Calculated properties

[HSE06 hybrid DFT] monoclinic indium gallium telluride InGaTe3 in No. 9, (010) face, 12.8 Å thick: conduction band minimum below the vacuum level = 4.10 eV
[DFT (PBEsol)] rhombohedral Fe-Co compound Fe2Co3 in No. 166: DOS within ~0.2 eV of E_F = 0.875 states/eV per atom, spin polarization ratio near the Fermi energy = -64.00 %, largest local spin magnetic moment μ_spin = 2.601 μB, MAE per atom (> 0 for easy axis) = -0.004 meV atom⁻¹, uniaxial magnetocrystalline anisotropy constant K_u (positive for easy axis) = -0.052 MJ/m³, orbital magnetic moment of the most magnetic element = 0.048 μB
[DFT (PBEsol)] antifluorite K2ReBr6 (remark: not the ground state): isotropic Poisson ratio (VRH) = 0.292, isotropic aggregate V_P = 2.305 km s⁻¹, transverse acoustic velocity v_T in polycrystalline form = 1.250 km s⁻¹, elastic-constant Debye temperature T_D = 132.8 K
[DFT (PBEsol)] In3P2As in Pmn21, (100) surface, 6.3 Å film: E_vac − E_VBM = 5.12 eV
[r2SCAN+SOC] monoclinic ruthenium gallium boride Ru2GaB in No. 15, Cu-on-Ru substitution (Cu_Ru), 1/12 substitution: DOS within ~0.4 eV of E_F = 0.403 states/eV per atom
[DFT-LDA] monoclinic Sn8Ge3Si5 in No. 6, As-on-Sn substitution (As_Sn) (site 2 of 8), 1/16 substitution: DOS within ~0.4 eV of E_F = 0.186 states/eV per atom
[r2SCAN meta-GGA] Ag2PdO2 in Immm, (010) surface, 9.0 Å film: surface energy γ = 0.93 J/m²
[vdW-DF-cx] tetragonal Mo-Pt-Cu compound MoPt5Cu4 in No. 123, (110) face, 7.8 Å thick: E_vac − E_F = 5.13 eV